Calculated properties

## ordered Ge0.75Sn0.25 (space group P-4m2, No. 115)
DFT (PBEsol) results
formation energy: 0.0 eV/atom

## rocksalt NaCl
DFT (PBE) results
Poisson's ratio (Hill average): 0.250
longitudinal speed of sound in a polycrystal: 4.519 km/s
transverse speed of sound in a polycrystal: 2.609 km/s
elastic Debye temperature: 302.5 K
observed: Poisson's ratio 0.256 (300 K, isotropic, derived from measured elastic moduli), longitudinal speed of sound 4.5 km/s (halite, isotropic polycrystalline average), transverse speed of sound 2.62 km/s (isotropic average), Debye temperature 308 K (calorimetric)

## wurtzite InN (space group P63mc), -0.8% biaxial strain in the (0001) plane
PBEsol on HSE06 bands + spin-orbit coupling results
electron mobility at 300 K (mean over directions): 4836 cm²/(V s)
electron mobility at 300 K (in the strained plane, on average): 4730 cm²/(V s)
electron mobility at 300 K (normal to the strained plane): 5048 cm²/(V s)
hole mobility at 300 K (mean over directions): 58.98 cm²/(V s)
hole mobility at 300 K (in the strained plane, on average): 65.23 cm²/(V s)
observed: unstrained InN (wurtzite, P63mc): electron mobility 3200 cm²/(V s), hole mobility 30 cm²/(V s) (300 K)

## zincblende AlAs, biaxial ε∥ = +0.8%, (111) plane
DFT (PBEsol) results
hole mass (harmonic mean over directions): 0.227 m_e
energy relative to the unstrained cell: 1.386 meV/atom
mean in-plane stress, positive in tension: 1.232 GPa